Computed values

La3Si2 (P4/mbm, no. 127), -1% isotropic strain within the (110) plane | SevenNet-0 (machine-learned potential) | strain energy Es: 1.115 meV per atom | half-trace of the in-plane stress tensor (compression negative): -0.652 GPa